Calculated properties

r²SCAN+rVV10 gives a surface Mo atom (bonded to 10 Mo, and to O of the adsorbate; 0.1 Å above the adsorbate-free surface's top heavy atom) beside intact adsorbed COS on pristine Mo(110) (coverage 0.89 per nm²) (remark: partly dissociated, with a bond stretched by over 18%; at best metastable, as a reacted form is lower) a shortest bond length Mo-Mo of 2.61 Å, a longest bond length Mo-Mo of 3.22 Å and a bond length Mo-O (to the adsorbate) of 2.13 Å.